Simulation summary

Within hybrid DFT (HSE06), an indium dopant on a gallium site (In_Ga) in Ti6Ga2P (P-62m) (1 out of 6) is found to have a substitution energy of 1.17 eV.
Within vdW-DF2, Ba3Ag2 (R-3) is found to have a density of states within about 0.4 eV of the Fermi energy of 1.015 states/eV per atom.
Within DFT (PBEsol), the (001) surface of Mg5In6Ga (Immm) (6.7 Å film) is found to have a density of states within about 0.2 eV of the Fermi energy of 0.611 states/eV per atom.
Within HISS, Sc2N (P6_3mc) is found to have a theoretical VBM–CBM gap of 0.00 eV.
Within hybrid DFT (HSE06), a (101) thin film of Ca2LaAu2 (~8 Å thick, indexed on the ordered crystal's axes, outermost Ca replaced by Sr) (remark: doubtful: this k-mesh is coarse for a metal) is found to have an E_vac − EF of 2.74 eV.
Within HISS+SOC, the (100) surface of Mg2LaZn4 (I4/mmm) (6.9 Å film) (remark: doubtful: it includes the strain energy of another functional's geometry) is found to have a surface energy of 1.12 J m⁻².
A rubidium dopant on a barium site (Rb_Ba) (7-fold site) in Ba2MgAs2 (Cmc2_1) (1 out of 12) was studied in DFT (r2SCAN), where its unit-cell edge length a equals 4.572 angstrom, its cell length b equals 17.36 angstrom, its unit-cell edge length c equals 8.274 angstrom, its average distance from the dopant site to its 7 nearest neighbors equals 3.428 angstrom and its per-atom volume change ΔV/V0 equals 0.216 %.
Within hybrid DFT (HSE06), 4H-SiC (P6_3mc) is found to have a unit-cell edge length a of 3.073 angstrom and a unit-cell edge length c of 10.06 angstrom. Experiment gives it a = 3.073, c = 10.053 Å (4H, 300 K, X-ray diffraction).
A gold dopant on a magnesium site (Au_Mg) in rock salt MgO (1 out of 16) was studied in optB88-vdW, where its theoretical largest eigenvalue gap in the neighborhood of the Fermi level equals 1.761 eV and its theoretical energy gap between occupied and unoccupied states equals 0.425 eV. When undoped MgO (magnesia, Fm-3m) is measured, the band gap is 7.8 eV.
A neutral platinum vacancy (V_Pt) in Pt2Pd4B (Fddd) (calculated in a cell of 28 atoms) was studied in r²SCAN+SOC, where its density of states within about 0.4 eV of the Fermi energy equals 0.825 states/eV per atom.
Pd2Ni (010) (Immm) (9.2 Å slab) was studied in r²SCAN+rVV10, where its net spin moment equals 0.54 μB per atom.
A nitrogen dopant on a carbon site (N_C) (next to 3 Nb and 3 V) in V2NbTa2C5 (R-3m) (1 out of 20) was studied in DFT (r2SCAN), where its unit-cell edge length a equals 3.093 angstrom, its unit-cell edge length c equals 37.32 angstrom, its average distance from the dopant site to its 6 nearest neighbors equals 2.241 angstrom and its per-atom volume change ΔV/V0 equals -0.028 %.